formula  space group  system  functional  remark  result
epsilon-GaSe  -  gold replacing selenium (AuSe) (site 2 of 2), 1/16 substitution  TASK  -  largest local spin magnetic moment μ_spin 0.120 Bohr magnetons
rhombohedral Mg4Pt2PdAg  R-3m  (11-20) facet, t_film = 11.2 Å  DFT (PBEsol)  -  workfunction 4.15 eV
rhombohedral Fe4Co3  R-3m  (0001) facet, t_film = 17.0 Å  r2SCAN meta-GGA  -  surface formation energy 2.62 J/m^2
rhombohedral Mg4Au3As  R-3m  (10-10) facet, t_film = 6.7 Å  r2SCAN meta-GGA  doubtful: it includes the strain energy of another functional's geometry  surface formation energy 0.80 J/m^2
hexagonal MnFe2Co  P-6m2  -  DFT (PBEsol)  -  cell volume per atom 10.0 Å3/atom
monoclinic PbTiO3  C2/c  tin replacing lead (SnPb) (site 2 of 2), 1/8 substitution  PET-OMAD-S (machine-learned potential)  -  substitution energy -0.25 eV
tetragonal Ti2Ga3  P4/m  (100) facet, t_film = 9.3 Å  r2SCAN+SOC  -  electronic density of states near the Fermi level (within about 0.2 eV) 0.590 states/eV per atom
cubic NiCuTe  F-43m  neutral native nickel interstitial (Ni_i), 24-atom supercell  HSEsol  -  electronic density of states near the Fermi level (within about 0.4 eV) 0.382 states/eV per atom
tetragonal InAl4P5  I-4m2  tin replacing indium (SnIn), 1/5 substitution  r2SCAN meta-GGA  -  substitution energy 1.66 eV
rhombohedral MnCo3  R-3m  (0001) facet, t_film = 9.9 Å  HSE06 hybrid DFT  -  electronic density of states near the Fermi level (within about 0.2 eV) 0.191 states/eV per atom; spin polarisation near the Fermi level -7.27 %
hexagonal La6ZnBi2  P-62m  (10-10) facet, t_film = 22.4 Å  DFT-LDA  -  electronic density of states near the Fermi level (within about 0.2 eV) 1.554 states/eV per atom
La2Au3AgSi4  P-4m2  Pd substituting for Au (5-fold site), 1 in 12  r2SCAN+SOC  doubtful: it includes the strain energy of another functional's geometry  substitution energy -0.73 eV
MnPt2Ni9  -  (0001) film, about 12 Å thick ({111} on the underlying cubic axes), with Co for the outermost Ni  HISS  -  magnetic moment per atom 1.33 μB per atom
rhombohedral TiNbC  R3m  silicon replacing carbon (SiC) (site 2 of 2), 1/8 substitution  rev-vdW-DF2  -  electronic density of states near the Fermi level (within about 0.4 eV) 0.670 states/eV per atom
tetragonal Ca2Zn3GaGe4  P-4m2  neutral vacancy on the zinc sublattice (VZn) (5-fold site), 30-atom supercell, referenced to the pure elements  r2SCAN meta-GGA  -  formation energy E_f 0.43 eV
monoclinic RbKN4  C2/m  (010) facet, t_film = 8.9 Å  HSE06 hybrid DFT  -  electronic density of states near the Fermi level (within about 0.2 eV) 0.582 states/eV per atom
tetragonal NbMo4  I4/m  -  HISS  -  calculated band gap 0.00 eV
HgTl  Pm-3m  (110) surface, 13.3 Å film  r2SCAN meta-GGA  -  surface formation energy 0.27 J/m^2
NbMn2S6  -  As substituting for S (next to 1 Mn and 2 Nb) in a sheet, 1 in 18  r2SCAN meta-GGA  -  electronic density of states near the Fermi level (within about 0.4 eV) 0.369 states/eV per atom; spin polarisation near the Fermi level -25.43 %; largest local spin magnetic moment μ_spin 2.988 Bohr magnetons
Ni3Sn-type Ti3In  -  -  DFT-LDA  -  electronic density of states near the Fermi level (within about 0.4 eV) 1.320 states/eV per atom
orthorhombic Pt2Cu5Ge  Pbam  neutral vacancy on the germanium sublattice (VGe), 32-atom supercell, referenced to the pure elements  PET-MAD-S 1.6 (machine-learned potential)  -  formation energy E_f 1.16 eV
tetragonal VNi2Ga  P4/mmm  -  PET-OMat-S (machine-learned potential)  -  elastic stiffness c44 111.6 GPa; Hill-averaged Poisson ratio 0.314; polycrystalline P-wave velocity 5.771 km s⁻¹; shear sound speed (polycrystalline) 3.005 km s⁻¹; elastic-constant Debye temperature TD 436.1 K
monoclinic PtGeSb  P2_1/c  (001) facet, t_film = 11.7 Å  DFT-LDA  doubtful: it includes the strain energy of another functional's geometry  surface formation energy 1.17 J/m^2
monoclinic RhTeBr  C2/m  -  r2SCAN+D3(BJ)-ATM  -  reciprocal of the direction-averaged inverse hole effective mass 1.063 m_e
monoclinic ZnCdSiF8  Cm  -  PET-MAD-S 1.6+D3(BJ) (machine-learned potential)  -  E_form -2.92 eV atom⁻¹
cubic Rb2MgCdF6  Fm-3m  -  HSE06 hybrid DFT  -  lattice constant a 8.503 Å; ρ 4.555 g/cc; average nearest-neighbor distance ⟨dNN⟩ 2.234 Å; min. internuclear distance 2.012 Å
SrPtAuSn2  -  (100) film, ~9 Å thick, indexed on the ordered crystal's axes  DFT (PBEsol)  doubtful  electronic density of states near the Fermi level (within about 0.2 eV) 0.516 states/eV per atom
rhombohedral V2Mn3Ru3  R3m  -  PBEsol+DMFT  -  largest local d moment surviving at long times in the paramagnet 3.479 Bohr magnetons; largest instantaneous d-shell moment m_inst 3.669 Bohr magnetons
tetragonal In2GaN3  P-4m2  neutral vacancy on the indium sublattice (VIn) (site 2 of 3), 48-atom supercell, referenced to the pure elements  r2SCAN meta-GGA  -  formation energy E_f 6.10 eV
tetragonal La2SbTe3  P4/nmm  (100) facet, t_film = 8.8 Å  sX-LDA  -  calculated band gap 0.37 eV
tetragonal Y5PtAu4  P4/mmm  -  HSE12s  -  calculated band gap 0.00 eV
orthorhombic PbCd3Se2Te2  Amm2  (010) facet, t_film = 10.1 Å  r2SCAN meta-GGA  -  surface formation energy 0.17 J/m^2